Simulation summary

## Y3BiSe6 (Cmc21)
r2SCAN+rVV10 results
E_above_hull: 71 meV atom⁻¹
cohesive energy (E_coh): 4.86 eV/atom
ρ_calc: 5.81 g/cm3
SOC-corrected formation energy: -1.658 eV/atom

## Ba3Bi2WO9 (P-3c1)
r2SCAN shifted to the HSE06 gap results
direct absorption onset at α = 1 μm⁻¹: 2.96 eV
theoretical excess of the optical onset over the energy gap: 0.21 eV
direct absorption onset at α = 10 μm⁻¹: 3.11 eV
direct optical absorption coefficient α at λ = 589 nm: 0.00 per μm
ideal solar cell efficiency η (thickness L = 0.5 μm, direct absorption): 5.5 %

## Sc2MnPtC (P4/mmm)
r2SCAN results
distance between the nearest manganese and carbon atoms: 1.92 Å
distance between the nearest scandium and carbon atoms: 2.24 Å
distance between the nearest scandium and platinum atoms: 2.95 Å

## YNiAuSi2 (I-4m2)
r2SCAN results
single-crystal elastic constant C11: 214 GPa
single-crystal elastic constant C12: 75.3 GPa
single-crystal elastic constant C13: 108 GPa
single-crystal elastic constant C33: 243 GPa
single-crystal elastic constant C44: 74.6 GPa
single-crystal elastic constant C66: 47.5 GPa

## C16H18CuO10 (P-1)
r2SCAN+rVV10 results
Curie–Weiss temperature: -0.18 K

## Ba2AlSe4 (P21/c)
r2SCAN+rVV10 results
enthalpy of formation: -1.8 eV/atom

## La8PdCu2 (C2/m)
r2SCAN results
σ_abs/V for a small spherical nanoparticle in water at λ = 400–700 nm: 19 μm²/μm³
σ_abs/V for a small spherical nanoparticle in water at λ = 700–1350 nm: 3.9 μm²/μm³

## Y2ScPt2 (P4/mbm)
r2SCAN results
intensity reflection coefficient at 450 nm: 43 %
intensity reflection coefficient at 550 nm: 55 %
intensity reflection coefficient at 633 nm: 58 %
intensity reflection coefficient at 650 nm: 58 %

## ordered Zr0.2Ti0.8Fe (P4/mmm)
r2SCAN results
theoretical electronic band gap: 0.0 eV

## AgAu3Sn (Cmcm), 119Sn Mössbauer spectrum
r2SCAN results
δ_IS (Sn, rel. to CaSnO3 or SnO2): 2.35 mm/s
Mössbauer quadrupole splitting of tin: 0.55 mm/s
principal component of the electric field gradient at the tin site: -6.62 ×10²¹ V/m²
asymmetry parameter η of the Sn EFG tensor: 0.06

## MnCu8 (I4/mmm)
r2SCAN results
average partial charge on manganese by Bader partitioning: 0.70 e
average partial charge on copper by Bader partitioning: -0.09 e

## NbPd8Zn2 (C2/m)
r2SCAN results
intensity reflection coefficient at 450 nm: 64 %
intensity reflection coefficient at 550 nm: 65 %
intensity reflection coefficient at 633 nm: 63 %
intensity reflection coefficient at 650 nm: 63 %

## L21 Co2ZrAl
r2SCAN results
average partial charge on cobalt by Bader partitioning: -1.33 e
average partial charge on zirconium by Bader partitioning: 1.44 e
average partial charge on aluminum by Bader partitioning: 1.23 e

## La9Al3O2 (P-3m1)
r2SCAN results
position of the reflectivity dip: 560 nm
reflectance at the dip minimum: 59 %

## Ba2MgPt3Ga4 (P-4m2)
r2SCAN results
CIE 1976 lightness: 81
a* coordinate in CIELAB color space: -5
color parameter b*: 6
C* (CIELAB color): 8

## ZnScInS4 (Imma)
r2SCAN results
VB1–VB2 splitting: 0.05 eV